Simulation summary

| Crystal | Case | Functional | Remark | Initial-state O 1s core-level binding energy shift relative to the O average in the defect-free film [eV] | Initial-state oxygen 1s core-electron binding energy minus that of the same atom without the defect [eV] |
|---|---|---|---|---|---|
| amorphous In-Ga-Zn-O (In:Ga:Zn = 1:1:2) | O atom (bonded to 2 Ga and 1 Zn; 3.88 Å from the defect) at interstitial H (charge -1; as a hydroxyl; nearest metals Zn at 2.4 Å, Zn at 2.5 Å, Zn at 2.5 Å, Ga at 2.5 Å and Zn at 2.9 Å) | r2SCAN | not checked against measurements; a learned potential made the glass; it may ionize in a larger cell; metals trap two of the electrons, and in HSE06 such forms are almost never as stable as charge +1; without the cell's charged background, about 0.2 eV higher per unit of positive charge; with the core hole its sign may differ | 0.54 | 0.01 |